{"compound": "Si-doped AlP (F-43m, 7.6×10²⁰ cm⁻³, 3.12% of P sites substituted)", "system": "periodic array of neutral dopants, at the undoped r2SCAN lattice, site symmetry -43m, no spin-orbit coupling", "method": "LAK on r2SCAN geometries", "remark": "not checked against measurements; another form is close in energy, and other methods may prefer it; its carriers are neither clearly free nor bound; the valence band edge is ill-defined", "computed mean energy of the majority-spin impurity band in the gap (above the valence band edge) [eV]": 0.11, "computed bottom of the majority-spin impurity band in the gap (above the valence band edge) [eV]": 0.00, "computed top of the majority-spin impurity band in the gap (above the valence band edge) [eV]": 0.21, "filling of the majority-spin impurity band in the gap [%]": 99, "share on Si of the majority-spin impurity band in the gap [%]": 17, "share on Si's neighbors of the majority-spin impurity band in the gap [%]": 12}